Calculated properties

According to LAK on r2SCAN geometries, an In atom (neighbours O at 2.03, 2.14, 2.14 and 2.27 Å; H at 1.87 Å; nearest metal Zn at 3.19 Å; 1.87 Å from the defect) at an O vacancy holding one H (charge 0; as H on metal; the missing O was bonded to 2 In and 1 Zn; nearest metals Zn at 1.9 Å, In at 2.2 Å, In at 2.2 Å, In at 3.2 Å and Zn at 3.2 Å) in amorphous InGaZnO4 of low density (5.53 g/cm³) (remark: not checked against measurements; a learned potential made the glass; it may ionize in a larger cell; the isotropic part lacks core polarization; this form is never the stable one in HSE06) has a ¹¹⁵In isotropic hyperfine coupling constant of 152 MHz, a principal ¹¹⁵In hyperfine coupling constant of least magnitude of 141 MHz, a principal ¹¹⁵In hyperfine coupling constant of intermediate magnitude of 142 MHz and a largest-magnitude principal value of the ¹¹⁵In hyperfine tensor of 173 MHz.
According to HSE06 on r2SCAN geometries, an In atom (neighbours O at 2.15, 2.15, 2.15, 2.16 and 2.17 Å; nearest metal Zn at 2.94 Å; 4.52 Å from the defect) at an O vacancy holding one H (charge 0; as H on metal; the missing O was bonded to 2 In and 1 Zn; nearest metals Zn at 1.8 Å, In at 2.1 Å, In at 2.4 Å, Zn at 2.9 Å and Ga at 3.6 Å) in amorphous mixed oxide of indium, gallium and zinc in the atomic proportions 2:1:2 (remark: not checked against measurements; a learned potential made the glass; this method's Ga and In couplings were 30 to 70% too small in two measured radicals; the isotropic part lacks core polarization; this form is never the stable one in HSE06) has a ¹¹⁵In isotropic hyperfine coupling constant of 43.8 MHz, a principal ¹¹⁵In hyperfine coupling constant of least magnitude of 42.9 MHz, a principal ¹¹⁵In hyperfine coupling constant of intermediate magnitude of 43.5 MHz and a largest-magnitude principal value of the ¹¹⁵In hyperfine tensor of 44.9 MHz.
At the HSE06 on r2SCAN geometries level, an In atom (neighbours O at 2.12, 2.14, 2.22, 2.24, 2.31 and 2.44 Å; nearest metal In at 3.10 Å; 4.93 Å from the defect) at an O vacancy (charge +1; the missing O was bonded to 1 In and 2 Ga; nearest metals Ga at 1.7 Å, Ga at 1.7 Å, In at 2.6 Å, In at 3.6 Å and In at 3.9 Å) in indium gallium oxide (amorphous, 1 In per 1 Ga) (remark: not checked against measurements; a learned potential made the glass; this method's Ga and In couplings were 30 to 70% too small in two measured radicals; the isotropic part lacks core polarization; this form is never the stable one in HSE06) shows a ¹¹⁵In isotropic hyperfine coupling constant of 127 MHz, a principal ¹¹⁵In hyperfine coupling constant of least magnitude of 125 MHz, a principal ¹¹⁵In hyperfine coupling constant of intermediate magnitude of 125 MHz and a largest-magnitude principal value of the ¹¹⁵In hyperfine tensor of 132 MHz.
At the HSE06 on r2SCAN geometries level, an In atom (neighbours O at 2.09, 2.17, 2.21 and 2.26 Å; nearest metal Zn at 3.01 Å; 2.01 Å from the defect) with the most spin in its sphere at an O vacancy (charge +1; the missing O was bonded to 2 In and 1 Zn; nearest metals In at 2.0 Å, Zn at 2.1 Å, In at 2.2 Å, In at 3.1 Å and In at 3.3 Å) in indium zinc oxide (amorphous, 1 In per 1 Zn) (remark: not checked against measurements; a learned potential made the glass; it may ionize in a larger cell; this method's Ga and In couplings were 30 to 70% too small in two measured radicals; the isotropic part lacks core polarization; this form is never the stable one in HSE06) shows a ¹¹⁵In isotropic hyperfine coupling constant of 3490 MHz, a principal ¹¹⁵In hyperfine coupling constant of least magnitude of 3398 MHz, a principal ¹¹⁵In hyperfine coupling constant of intermediate magnitude of 3402 MHz and a largest-magnitude principal value of the ¹¹⁵In hyperfine tensor of 3670 MHz.
At the HSE06 on r2SCAN geometries level, an In atom (neighbours O at 2.05, 2.09, 2.21, 2.23 and 2.35 Å; nearest metal Ga at 2.97 Å; 5.24 Å from the defect) at an O vacancy holding one H (charge 0; as H on metal; the missing O was bonded to 1 In, 2 Ga and 1 Zn; nearest metals Ga at 1.7 Å, In at 1.8 Å, Ga at 2.1 Å, Zn at 2.6 Å and Zn at 3.6 Å) in amorphous mixed oxide of indium, gallium and zinc in the atomic proportions 1:2:1 (remark: not checked against measurements; a learned potential made the glass; this method's Ga and In couplings were 30 to 70% too small in two measured radicals; the isotropic part lacks core polarization; this form is never the stable one in HSE06) shows a ¹¹⁵In isotropic hyperfine coupling constant of 143 MHz, a principal ¹¹⁵In hyperfine coupling constant of least magnitude of 140 MHz, a principal ¹¹⁵In hyperfine coupling constant of intermediate magnitude of 140 MHz and a largest-magnitude principal value of the ¹¹⁵In hyperfine tensor of 149 MHz.
At the LAK on r2SCAN geometries level, an In atom (neighbours O at 2.08, 2.09, 2.16 and 2.22 Å; nearest metal Ga at 2.95 Å; 2.04 Å from the defect) with the most spin in its sphere at an O vacancy (charge +1; the missing O was bonded to 3 In; nearest metals In at 2.0 Å, In at 2.1 Å, In at 2.5 Å, Zn at 3.4 Å and Ga at 3.5 Å) in amorphous mixed oxide of indium, gallium and zinc in the atomic proportions 2:3:1 (remark: not checked against measurements; a learned potential made the glass; the isotropic part lacks core polarization; this form is never the stable one in HSE06) shows a ¹¹⁵In isotropic hyperfine coupling constant of 2592 MHz, a principal ¹¹⁵In hyperfine coupling constant of least magnitude of 2523 MHz, a principal ¹¹⁵In hyperfine coupling constant of intermediate magnitude of 2525 MHz and a largest-magnitude principal value of the ¹¹⁵In hyperfine tensor of 2729 MHz.
At the HSE06 on r2SCAN geometries level, an In atom (neighbours O at 2.11, 2.12, 2.13, 2.13, 2.33 and 2.35 Å; nearest metal Ga at 3.06 Å; 3.94 Å from the defect) at interstitial H (charge 0; as H on metal; nearest metals Zn at 1.6 Å, Zn at 1.7 Å, Zn at 1.9 Å, Zn at 3.2 Å and Zn at 3.2 Å) in amorphous mixed oxide of indium, gallium and zinc in the atomic proportions 2:1:3 (remark: a learned potential made the glass; the structure isn't a minimum in HSE06; this method's Ga and In couplings were 30 to 70% too small in two measured radicals; the isotropic part lacks core polarization; this form is never the stable one in HSE06) shows a ¹¹⁵In isotropic hyperfine coupling constant of -96.0 MHz, a principal ¹¹⁵In hyperfine coupling constant of least magnitude of -87.0 MHz, a principal ¹¹⁵In hyperfine coupling constant of intermediate magnitude of -99.0 MHz and a largest-magnitude principal value of the ¹¹⁵In hyperfine tensor of -101 MHz.
According to HSE06 on r2SCAN geometries, an In atom (neighbours O at 2.14, 2.16, 2.19, 2.22, 2.26 and 2.27 Å; nearest metal In at 3.04 Å; 3.77 Å from the defect) at an O vacancy holding one H (charge 0; as H on metal; the missing O was bonded to 3 In; nearest metals In at 2.0 Å, In at 2.1 Å, In at 2.1 Å, Ga at 3.5 Å and In at 3.8 Å) in amorphous mixed oxide of indium, gallium and zinc in the atomic proportions 3:1:1 (remark: not checked against measurements; a learned potential made the glass; it may ionize in a larger cell; this method's Ga and In couplings were 30 to 70% too small in two measured radicals; the isotropic part lacks core polarization; this form is never the stable one in HSE06) has a ¹¹⁵In isotropic hyperfine coupling constant of 93.0 MHz, a principal ¹¹⁵In hyperfine coupling constant of least magnitude of 91.0 MHz, a principal ¹¹⁵In hyperfine coupling constant of intermediate magnitude of 92.0 MHz and a largest-magnitude principal value of the ¹¹⁵In hyperfine tensor of 97.0 MHz.
At the HSE06 on r2SCAN geometries level, an In atom (neighbours O at 2.03, 2.10, 2.11 and 2.13 Å; nearest metal Zn at 2.99 Å; 2.29 Å from the defect) at an O vacancy (charge +1; the missing O was bonded to 3 In; nearest metals In at 2.1 Å, In at 2.3 Å, In at 3.0 Å, Zn at 3.4 Å and Zn at 3.4 Å) in amorphous mixed oxide of indium, gallium and zinc in the atomic proportions 3:1:2 (remark: not checked against measurements; a learned potential made the glass; it may ionize in a larger cell; this method's Ga and In couplings were 30 to 70% too small in two measured radicals; the isotropic part lacks core polarization; this form is never the stable one in HSE06) shows a ¹¹⁵In isotropic hyperfine coupling constant of 483 MHz, a principal ¹¹⁵In hyperfine coupling constant of least magnitude of 464 MHz, a principal ¹¹⁵In hyperfine coupling constant of intermediate magnitude of 469 MHz and a largest-magnitude principal value of the ¹¹⁵In hyperfine tensor of 514 MHz.
According to LAK on r2SCAN geometries, an In atom (neighbours O at 2.10, 2.11, 2.14, 2.17, 2.21 and 2.34 Å; nearest metal Zn at 3.12 Å; 2.91 Å from the defect) at interstitial H (charge 0; as H on metal; nearest metals Zn at 1.8 Å, Zn at 1.9 Å, Zn at 2.4 Å, In at 2.6 Å and In at 2.9 Å) in indium zinc oxide (amorphous, 2 In per 1 Zn) (remark: a learned potential made the glass; the structure isn't a minimum in HSE06; the isotropic part lacks core polarization; this form is never the stable one in HSE06) has a ¹¹⁵In isotropic hyperfine coupling constant of -50.3 MHz, a principal ¹¹⁵In hyperfine coupling constant of least magnitude of -48.8 MHz, a principal ¹¹⁵In hyperfine coupling constant of intermediate magnitude of -49.7 MHz and a largest-magnitude principal value of the ¹¹⁵In hyperfine tensor of -52.6 MHz.
At the r2SCAN meta-GGA level, an In atom (neighbours O at 2.05, 2.09, 2.12, 2.21 and 2.36 Å; nearest metal Ga at 3.34 Å; 2.26 Å from the defect) at an O vacancy (charge +1; the missing O was bonded to 3 In; nearest metals In at 1.9 Å, In at 2.2 Å, In at 2.3 Å, Ga at 3.0 Å and Zn at 3.1 Å) in amorphous mixed oxide of indium, gallium and zinc in the atomic proportions 4:2:3 (remark: not checked against measurements; a learned potential made the glass; it may ionize in a larger cell; this method's Ga and In couplings were 30 to 70% too small in two measured radicals; the isotropic part lacks core polarization; this form is never the stable one in HSE06) shows a ¹¹⁵In isotropic hyperfine coupling constant of 324 MHz, a principal ¹¹⁵In hyperfine coupling constant of least magnitude of 309 MHz, a principal ¹¹⁵In hyperfine coupling constant of intermediate magnitude of 312 MHz and a largest-magnitude principal value of the ¹¹⁵In hyperfine tensor of 352 MHz.
At the r2SCAN meta-GGA level, an In atom (neighbours O at 2.09, 2.19, 2.21, 2.26, 2.32 and 2.34 Å; nearest metal Zn at 3.00 Å; 5.55 Å from the defect) at an O vacancy (charge +1; the missing O was bonded to 1 In, 1 Ga and 1 Zn; nearest metals In at 2.1 Å, Ga at 2.2 Å, Zn at 2.4 Å, Zn at 3.2 Å and Ga at 3.2 Å) in amorphous In-Ga-Zn oxide (In:Ga:Zn = 1:3:6) (remark: not checked against measurements; a learned potential made the glass; it may ionize in a larger cell; this method's Ga and In couplings were 30 to 70% too small in two measured radicals; the isotropic part lacks core polarization; this form is never the stable one in HSE06) shows a ¹¹⁵In isotropic hyperfine coupling constant of 221 MHz, a principal ¹¹⁵In hyperfine coupling constant of least magnitude of 217 MHz, a principal ¹¹⁵In hyperfine coupling constant of intermediate magnitude of 217 MHz and a largest-magnitude principal value of the ¹¹⁵In hyperfine tensor of 228 MHz.
At the r2SCAN meta-GGA level, an In atom (neighbours O at 2.09, 2.12 and 2.13 Å; nearest metal Zn at 2.94 Å; 2.29 Å from the defect) with the most spin in its sphere at an O vacancy holding one H (charge 0; as H on metal; the missing O was bonded to 2 In and 2 Zn; nearest metals Zn at 1.9 Å, Zn at 2.1 Å, In at 2.1 Å, In at 2.3 Å and In at 3.7 Å) in amorphous mixed oxide of indium, gallium and zinc in the atomic proportions 5:1:6 (remark: not checked against measurements; a learned potential made the glass; this method's Ga and In couplings were 30 to 70% too small in two measured radicals; the isotropic part lacks core polarization; this form is never the stable one in HSE06) shows a ¹¹⁵In isotropic hyperfine coupling constant of 1744 MHz, a principal ¹¹⁵In hyperfine coupling constant of least magnitude of 1683 MHz, a principal ¹¹⁵In hyperfine coupling constant of intermediate magnitude of 1689 MHz and a largest-magnitude principal value of the ¹¹⁵In hyperfine tensor of 1859 MHz.
At the HSE06 on r2SCAN geometries level, an In atom (neighbours O at 2.06, 2.22, 2.26, 2.33, 2.52 and 2.55 Å; nearest metal Zn at 2.77 Å; 2.78 Å from the defect) with the most spin in its sphere at an O vacancy (charge +1; the missing O was bonded to 2 In and 2 Zn; nearest metals Zn at 1.7 Å, In at 2.3 Å, In at 2.8 Å, Zn at 3.1 Å and Ga at 3.1 Å) in amorphous mixed oxide of indium, gallium and zinc in the atomic proportions 1:1:2 (remark: not checked against measurements; a learned potential made the glass; it may ionize in a larger cell; this method's Ga and In couplings were 30 to 70% too small in two measured radicals; the isotropic part lacks core polarization; this form is never the stable one in HSE06) shows a ¹¹⁵In isotropic hyperfine coupling constant of 2936 MHz, a principal ¹¹⁵In hyperfine coupling constant of least magnitude of 2883 MHz, a principal ¹¹⁵In hyperfine coupling constant of intermediate magnitude of 2887 MHz and a largest-magnitude principal value of the ¹¹⁵In hyperfine tensor of 3039 MHz.
At the LAK on r2SCAN geometries level, an In atom (neighbours O at 2.04, 2.05, 2.07 and 2.14 Å; nearest metal In at 3.38 Å; 2.38 Å from the defect) at an O vacancy (charge +1; the missing O was bonded to 4 In; nearest metals In at 2.0 Å, In at 2.3 Å, In at 2.4 Å, In at 2.8 Å and In at 4.0 Å) in amorphous In2O3 (remark: not checked against measurements; a learned potential made the glass; it may ionize in a larger cell; the isotropic part lacks core polarization; this form is never the stable one in HSE06) shows a ¹¹⁵In isotropic hyperfine coupling constant of 51.0 MHz, a principal ¹¹⁵In hyperfine coupling constant of least magnitude of 46.0 MHz, a principal ¹¹⁵In hyperfine coupling constant of intermediate magnitude of 47.0 MHz and a largest-magnitude principal value of the ¹¹⁵In hyperfine tensor of 62.0 MHz.
According to LAK on r2SCAN geometries, an In atom (neighbours O at 2.09, 2.10, 2.12, 2.18 and 2.36 Å; nearest metal Ga at 2.89 Å; 5.04 Å from the defect) at an O vacancy (charge +1; the missing O was bonded to 2 In and 1 Ga; nearest metals Ga at 1.9 Å, In at 2.0 Å, In at 2.7 Å, In at 3.3 Å and In at 3.5 Å) in indium gallium oxide (amorphous, 2 In per 1 Ga) (remark: not checked against measurements; a learned potential made the glass; it may ionize in a larger cell; the isotropic part lacks core polarization; this form is never the stable one in HSE06) has a ¹¹⁵In isotropic hyperfine coupling constant of 154 MHz, a principal ¹¹⁵In hyperfine coupling constant of least magnitude of 150 MHz, a principal ¹¹⁵In hyperfine coupling constant of intermediate magnitude of 151 MHz and a largest-magnitude principal value of the ¹¹⁵In hyperfine tensor of 161 MHz.
According to HSE06 on r2SCAN geometries, an In atom (neighbours O at 2.17, 2.19, 2.19, 2.27, 2.29 and 2.33 Å; nearest metal Zn at 2.89 Å; 4.27 Å from the defect) at an O vacancy (charge +1; the missing O was bonded to 3 In; nearest metals In at 1.8 Å, In at 2.3 Å, In at 2.7 Å, In at 3.8 Å and In at 3.9 Å) in amorphous mixed oxide of indium, gallium and zinc in the atomic proportions 4:1:1 (remark: not checked against measurements; a learned potential made the glass; it may ionize in a larger cell; this method's Ga and In couplings were 30 to 70% too small in two measured radicals; the isotropic part lacks core polarization; this form is never the stable one in HSE06) has a ¹¹⁵In isotropic hyperfine coupling constant of 255 MHz, a principal ¹¹⁵In hyperfine coupling constant of least magnitude of 253 MHz, a principal ¹¹⁵In hyperfine coupling constant of intermediate magnitude of 253 MHz and a largest-magnitude principal value of the ¹¹⁵In hyperfine tensor of 259 MHz.
At the HSE06 on r2SCAN geometries level, an In atom (neighbours O at 2.11, 2.17, 2.17, 2.18 and 2.21 Å; nearest metal Ga at 3.11 Å; 2.64 Å from the defect) at an O vacancy holding one H (charge 0; as H on metal; the missing O was bonded to 3 In and 1 Zn; nearest metals Ga at 1.7 Å, In at 1.8 Å, In at 2.3 Å, Zn at 2.9 Å and In at 3.6 Å) in amorphous mixed oxide of indium, gallium and zinc in the atomic proportions 2:1:1 (remark: not checked against measurements; a learned potential made the glass; this method's Ga and In couplings were 30 to 70% too small in two measured radicals; the isotropic part lacks core polarization; this form is never the stable one in HSE06) shows a ¹¹⁵In isotropic hyperfine coupling constant of 125 MHz, a principal ¹¹⁵In hyperfine coupling constant of least magnitude of 121 MHz, a principal ¹¹⁵In hyperfine coupling constant of intermediate magnitude of 121 MHz and a largest-magnitude principal value of the ¹¹⁵In hyperfine tensor of 133 MHz.
At the HSE06 on r2SCAN geometries level, an In atom (neighbours O at 2.07, 2.12, 2.20, 2.25, 2.39 and 2.57 Å; nearest metal Zn at 3.11 Å; 3.91 Å from the defect) at an O vacancy holding two H (charge +1; as two H on metals; the missing O was bonded to 2 In and 2 Zn; nearest metals Zn at 2.0 Å, In at 2.0 Å, Zn at 2.2 Å, In at 2.9 Å and Ga at 3.0 Å) in amorphous mixed oxide of indium, gallium and zinc in the atomic proportions 1:1:4 (remark: a learned potential made the glass; the structure isn't a minimum in HSE06; this method's Ga and In couplings were 30 to 70% too small in two measured radicals; the isotropic part lacks core polarization; this form is never the stable one in HSE06) shows a ¹¹⁵In isotropic hyperfine coupling constant of -44.2 MHz, a principal ¹¹⁵In hyperfine coupling constant of least magnitude of -43.2 MHz, a principal ¹¹⁵In hyperfine coupling constant of intermediate magnitude of -44.5 MHz and a largest-magnitude principal value of the ¹¹⁵In hyperfine tensor of -45.1 MHz.
According to r2SCAN meta-GGA, an In atom (neighbours O at 2.10, 2.18, 2.32 and 2.35 Å; H at 2.04 Å; nearest metal Ga at 2.95 Å; 1.84 Å from the defect) at an O vacancy holding one H (charge 0; as H on metal; the missing O was bonded to 1 In, 1 Ga and 1 Zn; nearest metals Ga at 1.7 Å, In at 1.8 Å, Zn at 2.1 Å, Ga at 3.5 Å and Zn at 3.6 Å) in amorphous In-Ga-Zn oxide (In:Ga:Zn = 1:4:1) (remark: not checked against measurements; a learned potential made the glass; it may ionize in a larger cell; this method's Ga and In couplings were 30 to 70% too small in two measured radicals; the isotropic part lacks core polarization; this form is never the stable one in HSE06) has a ¹¹⁵In isotropic hyperfine coupling constant of 1721 MHz, a principal ¹¹⁵In hyperfine coupling constant of least magnitude of 1663 MHz, a principal ¹¹⁵In hyperfine coupling constant of intermediate magnitude of 1674 MHz and a largest-magnitude principal value of the ¹¹⁵In hyperfine tensor of 1825 MHz.
According to r2SCAN meta-GGA, an In atom (neighbours O at 2.08, 2.09, 2.14, 2.19 and 2.43 Å; nearest metal Ga at 3.33 Å; 3.09 Å from the defect) at interstitial H (charge 0; as H on metal; nearest metals Ga at 2.1 Å, Ga at 2.2 Å, Ga at 2.9 Å, Ga at 2.9 Å and In at 3.1 Å) in indium gallium oxide (amorphous, 1 In per 5 Ga) (remark: a learned potential made the glass; the structure isn't a minimum in HSE06; this method's Ga and In couplings were 30 to 70% too small in two measured radicals; the isotropic part lacks core polarization; this form is never the stable one in HSE06) has a ¹¹⁵In isotropic hyperfine coupling constant of -44.8 MHz, a principal ¹¹⁵In hyperfine coupling constant of least magnitude of -43.5 MHz, a principal ¹¹⁵In hyperfine coupling constant of intermediate magnitude of -43.7 MHz and a largest-magnitude principal value of the ¹¹⁵In hyperfine tensor of -47.2 MHz.
At the HSE06 on r2SCAN geometries level, an In atom (neighbours O at 2.05, 2.05, 2.13, 2.19 and 2.23 Å; nearest metal Ga at 3.11 Å; 4.66 Å from the defect) at an O vacancy (charge +1; the missing O was bonded to 3 Ga; nearest metals Ga at 1.8 Å, Ga at 2.3 Å, Ga at 2.7 Å, Ga at 2.9 Å and Ga at 3.0 Å) in indium gallium oxide (amorphous, 1 In per 2 Ga) (remark: not checked against measurements; a learned potential made the glass; it may ionize in a larger cell; this method's Ga and In couplings were 30 to 70% too small in two measured radicals; the isotropic part lacks core polarization; this form is never the stable one in HSE06) shows a ¹¹⁵In isotropic hyperfine coupling constant of 122 MHz, a principal ¹¹⁵In hyperfine coupling constant of least magnitude of 120 MHz, a principal ¹¹⁵In hyperfine coupling constant of intermediate magnitude of 120 MHz and a largest-magnitude principal value of the ¹¹⁵In hyperfine tensor of 127 MHz.